First-principles data

HSE06 predicts that Al2Ga4P5As (P1) has a bulk modulus of 86 GPa.
PBEsol gives Al3PAs2 (Imm2, orthorhombic) a volume of 22 Å³ per atom.
r²SCAN+rVV10 gives a Cr substitutional on Pt in A15 Nb3Pt (1 in 8) a density of states within about 0.4 eV of the Fermi level of 0.921 states/eV per atom.
PBEsol gives the neutral O vacancy (next to 2 H) in kieserite-type H2NiSeO5 (36-atom cell) an onset of strong absorption (10 per μm) of 3.017 eV, a reflectance at 589 nm of 13.91 %, a refractive index at 589 nm of 2.146, an extinction coefficient at 589 nm of 0.270, a refractive index at 193 nm of 1.790 and an extinction coefficient at 193 nm of 0.697.
PET-MAD-S 1.6 (machine-learned potential) gives Hf2GaC (R-3m, rhombohedral) a volume of 16 Å³ per atom.
SevenNet-0 (machine-learned potential) gives Y3Sc2InN6 (Cmmm, orthorhombic) a formation energy of -1.4 eV per atom.
PBEsol gives FeCo4 (110) (I4/m, tetragonal) (4.4 Å film) a mean distance to the nearest neighbour of 2.331 Å, a distance between the film's outermost nuclei of 3.272 Å and a shortest distance between two atoms of 2.300 Å.
In the lab, BN (F-43m) shows a band gap of 6.4 eV (zincblende, 300 K, indirect). HSE06 predicts that c-BN has a calculated widest gap near the Fermi level of 5.809 eV and a calculated gap between filled and empty levels of 5.809 eV.
rVV10 predicts that a two-dimensional (2D) nanosheet of ZrCl (P-3m1, trigonal) (2 layers) has a cleavage energy of 0.4 J/m².
PBEsol predicts that a (010) film of Hf2ZrIn3 (about 13 Å thick ({110} on the underlying tetragonal axes)) has a density of states within about 0.2 eV of the Fermi level of 0.686 states/eV per atom.
r²SCAN+D3(BJ)-ATM predicts that La2AsSb (110) (P4/mmm, tetragonal) (15.7 Å film) has a work function of 3.9 eV.
r2SCAN gives Sr6TiMnSn2O14 (Amm2, orthorhombic) a volume of 13 Å³ per atom.
r²SCAN+D3(BJ) predicts that a Li substitutional on Zn in KZnSb (P-6m2, hexagonal) (1 in 8) has a calculated gap between filled and empty levels of 0.000 eV.
PBEsol gives a neutral Fe-on-Au antisite defect in FeRh4AuGa2 (P4/mmm, tetragonal) (32-atom cell, from the pure elements) a formation energy of -0.4 eV.
r2SCAN gives a Si substitutional on Sb in Y3SbO7 (Cmcm, orthorhombic) (1 in 4) a net spin moment of the cell of 1 μB and a largest spin moment on one atom of 0.385 μB.
PBEsol predicts that the (100) surface of Ba2ScO4 (I4/mmm) (4.1 Å film) has a surface energy of 0.7 J/m².
HSE06 gives Mg4ZnSe5 (100) (I-4m2, tetragonal) (6.2 Å film) a mean distance to the nearest neighbour of 2.493 Å, a distance between the film's outermost nuclei of 4.418 Å and a shortest distance between two atoms of 2.423 Å.
r2SCAN gives In substituting for Ge in La2Ni2GeAs (P-6m2) (1 in 4) a lattice constant a of 4.185 Å, a lattice constant c of 8.424 Å, a mean distance from the doped site to its 3 nearest neighbours of 2.562 Å and a change in volume per atom of 1.835 %.
HSE06 predicts that IrCo (Pnma, orthorhombic) (remark: doubtful: it includes the strain energy of another functional's geometry) has a formation energy of 0.0 eV per atom.
r2SCAN predicts that Cd3Zn2Se5 (Cm, monoclinic) has a bulk modulus of 56 GPa.
HSE06 gives Au2ZnAl2 (Pmmn, orthorhombic) a calculated band gap of 0.0 eV.
PET-OMat-S (machine-learned potential) gives Ti3Ni4Si4 (Immm, orthorhombic) a formation energy of -0.8 eV per atom.
rVV10 predicts that a two-dimensional (2D) nanosheet of Ca2PbI6 (P-31m, trigonal) (2 layers) has an ionization energy of 6.5 eV.
LDA predicts that the (11-20) surface of In3Ga2As2Sb3 (R3m) (4.4 Å film) has a calculated band gap of 1.2 eV.
PBEsol gives a neutral H interstitial in Mg3MnN3 (P-3, trigonal) (42-atom cell) a largest shift of a host atom of 0.079 Å.
r²SCAN+D3(BJ)+SOC predicts that Ir2PdGa3 (110) (P4/mmm, tetragonal) (10.3 Å film) has a work function of 5.0 eV.
rVV10 predicts that the neutral Se vacancy (site 3 of 3) in PdSe6Cl2 (P21/c, monoclinic) (36-atom cell, from the pure elements) has a formation energy of 0.7 eV.
HISS gives ScTi2Ru3 (110) (P4/mmm, tetragonal) (8.7 Å film) (remark: doubtful: it includes the strain energy of another functional's geometry) a surface energy of 2.9 J/m².
r2SCAN gives the neutral Se vacancy (next to 2 Cr and 1 Nb) in a sheet of NbCr2Se6 (27-atom cell) (remark: doubtful: the result may have an error that comes from the set-up or the analysis) a work function of 5.3 eV.
r2SCAN gives a Ca substitutional on Mo in β-MoSi2 (P6222, hexagonal) (1 in 9) a lattice constant a of 4.675 Å, a lattice constant c of 6.567 Å, a mean distance from the doped site to its 10 nearest neighbours of 2.717 Å and a change in volume per atom of 3.675 %.
HSE06 predicts that CaPdAgSi2 (100) (I-4m2, tetragonal) (4.2 Å film) (remark: doubtful) has a density of states within about 0.2 eV of the Fermi level of 0.280 states/eV per atom.
r2SCAN predicts that the (11-20) surface of CsMoTeO6 (P312) (5.4 Å film) has a surface energy of 0.3 J/m².